First-principles data

Calculations on ZnIn<sub>8</sub>Al<sub>6</sub>SiP<sub>16</sub> in P-4 with HSE06 yield a theoretical VBM–CBM gap of 1.99 eV.